According to PET-OMat-S (machine-learned potential), a neutral vacant Al site (Vac_Al) in AlCu2Co (space group R-3m) (36-atom supercell, elemental reference states) has a formation energy of 0.45 eV.
According to optB88-vdW, a neutral vacant S site (Vac_S) (next to 1 Mg, 1 Si and 2 Zn) in ordered MgZnSi0.5Ge0.5S4 (space group C2/m) (28-atom supercell, elemental reference states) (remark: doubtful: it includes the strain energy of another functional's geometry) has a formation energy of 1.54 eV.
At the PBE level, a neutral H interstitial in SiGe (space group P21) (32-atom cell, Ge-rich) (remark: doubtful) shows a formation energy of 1.43 eV.
According to r2SCAN, a neutral B interstitial in pyrite-type SiP2 (space group Pa-3) (24-atom cell, P-rich) has a formation energy of 1.55 eV.
At the RPBE level, a neutral vacant Ge site (Vac_Ge) (site 4 of 5) in ordered Ge0.625Si0.375 (space group P3m1) (32-atom simulation cell, Ge-rich chemical potentials) (remark: doubtful: it includes the strain energy of another functional's geometry) shows a formation energy of 1.50 eV.
At the r2SCAN level, a neutral P vacancy (site 2 of 2) in In4P2AsSb (space group R3m) (32-atom cell, from the pure elements) (remark: doubtful) shows a formation energy of 2.15 eV.
According to r2SCAN, a neutral Al vacancy (6-fold site) in YSc2Al3N6 (space group Cm) (24-atom cell, from the pure elements) (remark: doubtful: it includes the strain energy of another functional's geometry) has a formation energy of 5.52 eV.
According to PET-OMat-S+D3(BJ) (machine-learned potential), a neutral Y interstitial in Y2Sc3N5 (space group R-3m) (30-atom cell, from the pure elements) has a formation energy of 7.76 eV.
According to PBE, a neutral vacant N site (Vac_N) (next to 3 Hf and 3 Zr) in TiZrHfN3 (space group P3m1) (24-atom supercell, elemental reference states) (remark: doubtful: it includes the strain energy of another functional's geometry) has a formation energy of 3.49 eV.
According to PBE, a neutral Ir-on-Mo antisite (Ir_Mo) (next to 4 Cu and 8 Mo) in CuIrMo6 (space group P4/mmm) (32-atom supercell, elemental reference states) has a formation energy of -0.69 eV.
According to LDA, a neutral Sr-on-Ba antisite (Sr_Ba) in ordered Ba0.5Sr0.5Hf0.5Ti0.5O3 (space group F-43m) (40-atom supercell, elemental reference states) (remark: doubtful: it includes the strain energy of another functional's geometry) has a formation energy of 0.20 eV.
According to PBE, a neutral Nb vacancy in NbWS4 (space group P-6m2) (24-atom cell, from the pure elements) (remark: doubtful: it includes the strain energy of another functional's geometry) has a formation energy of 5.35 eV.
At the optB86b-vdW level, a neutral vacant Ru site (Vac_Ru) (site 1 of 3) in Ru3WO8 (space group Pmmm) (24-atom supercell, elemental reference states) (remark: doubtful: it includes the strain energy of another functional's geometry) shows a formation energy of 3.02 eV.
At the BLYP level, a neutral Sc vacancy (site 1 of 2) in YSc4N5 (space group C2/m) (30-atom cell, from the pure elements) (remark: doubtful: it includes the strain energy of another functional's geometry) shows a formation energy of 8.73 eV.
According to PET-OMat-S (machine-learned potential), a neutral vacant Al site (Vac_Al) (site 1 of 3) in Al2GaSb3 (space group Cm) (36-atom supercell, elemental reference states) has a formation energy of 2.22 eV.
At the SevenNet-0 (machine-learned potential) level, a neutral Sn-on-Si antisite in Pt10PbSnSi2 (space group Pmmm) (28-atom cell, from the pure elements) shows a formation energy of 1.92 eV.
According to optB86b-vdW, a neutral H interstitial (H_i) in Mo3B2 (space group P4/mbm) (30-atom simulation cell, B-rich chemical potentials) (remark: doubtful: it includes the strain energy of another functional's geometry) has a formation energy of 0.94 eV.
At the rev-vdW-DF2 level, a neutral C interstitial (C_i) in FeI3 (iron(III) iodide) (space group P-31m) (24-atom simulation cell, Fe-rich chemical potentials) shows a formation energy of 2.19 eV.
According to PBE, a neutral S interstitial (S_i) in Zn6S4SeTe (space group P3m1) (36-atom supercell, elemental reference states) (remark: doubtful: it includes the strain energy of another functional's geometry) has a formation energy of 2.19 eV.
At the PBE level, a neutral vacant S site (Vac_S) (site 1 of 2) in ordered ZnS0.5Se0.5 (space group P3m1) (32-atom supercell, elemental reference states) shows a formation energy of 3.54 eV.
According to optB88-vdW, a neutral vacant Cu site (Vac_Cu) in Al4Cu (space group Immm) (35-atom simulation cell, Al-rich chemical potentials) (remark: doubtful: it includes the strain energy of another functional's geometry) has a formation energy of 0.42 eV.
At the PBEsol level, a neutral Ta vacancy (next to 12 Co, 3 Nb and 1 Ti) in TiTa2NbCo8 (space group P3m1) (36-atom cell, from the pure elements) shows a formation energy of 2.60 eV.
According to LDA, a neutral As vacancy (next to 1 Al and 3 Ga) in Ga2AlAs3 (space group Cm) (30-atom cell, from the pure elements) (remark: doubtful: it includes the strain energy of another functional's geometry) has a formation energy of 3.74 eV.
At the PBE level, a neutral S vacancy (next to 3 Hf) in a sheet of Hf2ZrS6 (27-atom cell, from the pure elements) (remark: doubtful) shows a formation energy of 3.18 eV.